omega-phase Zr
functional: r2SCAN meta-GGA
average DOS within approximately ±0.2 eV of the Fermi level: 0.913 states/eV per atom
average band velocity magnitude at E_F: 3.370 10⁵ m/s

BaAsF [Cmcm], +1% biaxial strain parallel to (001)
functional: DFT (PBEsol)
remark: doubtful
average DOS within approximately ±0.2 eV of the Fermi level: 0.163 states/eV per atom

Sr2IrGe [R3m], using the Sr2NiGe cell parameters
functional: r2SCAN meta-GGA
average DOS within approximately ±0.2 eV of the Fermi level: 0.781 states/eV per atom
average band velocity magnitude at E_F: 4.234 10⁵ m/s
direction-averaged Drude plasma frequency: 4.253 eV
free-carrier plasma energy in the ab plane: 4.959 eV
ρ × λ (directional average): 15.92 10⁻¹⁶ Ω m²
resistivity–mean free path product in the basal plane: 12.08 10⁻¹⁶ Ω m²

Ru3Ir [Pmm2], using the Ru3Ni cell parameters
functional: HSE06 hybrid DFT
average DOS within approximately ±0.2 eV of the Fermi level: 0.626 states/eV per atom
average band velocity magnitude at E_F: 7.187 10⁵ m/s

InGa2AsBi2 [I-4m2], using the InGa2AsSb2 cell parameters
functional: HSE06 hybrid DFT
average DOS within approximately ±0.2 eV of the Fermi level: 0.013 states/eV per atom

beta′-Ni2TiAl
functional: PBEsol+SOC
average DOS within approximately ±0.2 eV of the Fermi level: 0.853 states/eV per atom

Hf2PdAu3 [P4mm]
functional: r2SCAN+D3(BJ)+SOC
average DOS within approximately ±0.2 eV of the Fermi level: 0.231 states/eV per atom

CaPdGa6 [P4/mmm]
functional: r2SCAN+rVV10+SOC
average DOS within approximately ±0.2 eV of the Fermi level: 0.239 states/eV per atom

NbTi2CN2 [Amm2]
functional: HSE06 hybrid DFT
average DOS within approximately ±0.2 eV of the Fermi level: 0.398 states/eV per atom

ordered Zr0.5Ti0.5Te2 [P2/m], biaxially strained by +2.4% in the (100) plane, cell otherwise fixed
functional: r2SCAN+D3(BJ)
average DOS within approximately ±0.2 eV of the Fermi level: 0.320 states/eV per atom
strain energy E_s: 10.47 meV per atom
average in-plane stress (σ_xx + σ_yy)/2 (tensile > 0): 2.279 GPa

Ti4PdAu [Cmmm]
functional: DFT (PBEsol)
average DOS within approximately ±0.2 eV of the Fermi level: 0.605 states/eV per atom

CaMg6Y [P-6m2]
functional: r2SCAN+SOC
average DOS within approximately ±0.2 eV of the Fermi level: 0.687 states/eV per atom

Nb2PtSi2 [Immm]
functional: r2SCAN meta-GGA
average DOS within approximately ±0.2 eV of the Fermi level: 0.332 states/eV per atom
direction-averaged Drude plasma frequency: 3.515 eV
ρ × λ (directional average): 19.80 10⁻¹⁶ Ω m²

IrRh [P-6m2]
functional: DFT-LDA
average DOS within approximately ±0.2 eV of the Fermi level: 1.415 states/eV per atom
average band velocity magnitude at E_F: 4.277 10⁵ m/s
direction-averaged Drude plasma frequency: 8.190 eV
free-carrier plasma energy in the ab plane: 7.850 eV
c-axis Drude plasma frequency: 8.832 eV
ρ × λ (directional average): 4.064 10⁻¹⁶ Ω m²

tetragonal MoB, sheared by +0.75% between the [110] and [001] axes
functional: r2SCAN+SOC
average DOS within approximately ±0.2 eV of the Fermi level: 0.321 states/eV per atom
strain energy E_s: 0.409 meV per atom
σ_shear: 1.696 GPa

MgAgSb [P63mc]
functional: LAK
average DOS within approximately ±0.2 eV of the Fermi level: 0.105 states/eV per atom